r2SCAN ΔSCF predicts that Al on Zn's site next to N on O's site in wurtzite ZnO (space group P63mc) (charge 0, atom: O with 1 Al at 1.81 Å and 3 Zn at 2.01 to 2.05 Å, 1.8 Å from the defect) (remark: such values missed their lab check) has an O 1s core-level shift (CLS) referenced to the ideal bulk crystal of 0.52 eV, an O 1s initial-state CLS vs. defect-free bulk of 0.31 eV and a core-hole screening component of the oxygen 1s XPS chemical shift vs. the defect-free crystal of 0.21 eV.
r²SCAN gives an O atom (bonded to 1 In, 1 Ga and 1 Zn; 3.23 Å from the defect) at interstitial H (charge +1; as a hydroxyl; nearest metals Ga at 2.3 Å, Ga at 2.3 Å, Zn at 2.5 Å, In at 2.9 Å and In at 3.0 Å) in reduced-density amorphous InGaZnO4 (ρ = 5.53 g cm⁻³) (remark: not checked against measurements; a learned potential made the glass; includes a lasting rearrangement of the glass; without the cell's charged background, about 0.2 eV higher per unit of positive charge; with the core hole its sign may differ) an initial-state O 1s core-level binding energy shift relative to the O average in the defect-free film of -0.37 eV and a ΔEB(O 1s, initial state) with respect to the same site in the defect-free cell of -0.11 eV.